Simulation summary

[GGA-PBEsol] LaPd2Sb2 (P4/nmm, #129), (100) facet, film 4.6 angstroms in thickness: surface energy = 0.81 J/m²
[revPBE] rock-salt KH, (001) facet, film 11.2 angstroms in thickness (remark: doubtful: it includes the strain energy of another functional's geometry): surface energy = 0.08 J/m²
[GGA-PBEsol] HfZrO4 (P21, #4), (001) facet, film 10.5 angstroms in thickness: surface energy = 2.61 J/m²
[GGA-PBEsol] CoNiCu (P3m1, #156), (11-20) facet, film 3.7 angstroms in thickness: surface energy = 2.49 J/m²
[r²SCAN] wurtzite BN, (10-10) facet, film 8.8 angstroms in thickness: surface energy = 2.15 J/m²
[PET-OMAD-S (machine-learned potential)] PtCuSn2 (P-3m1, #164), (10-10) facet, film 7.1 angstroms in thickness: surface energy = 0.95 J/m²
[GGA-PBE] La2ScAlO6 (R-3), (11-20) surface, 11.1 Å film (remark: doubtful: it includes the strain energy of another functional's geometry): surface energy = 0.99 J/m²
[optB88-vdW] CdSnAs2 (R-3m, #166), (11-20) facet, film 4.0 angstroms in thickness (remark: doubtful: it includes the strain energy of another functional's geometry): surface energy = 0.40 J/m²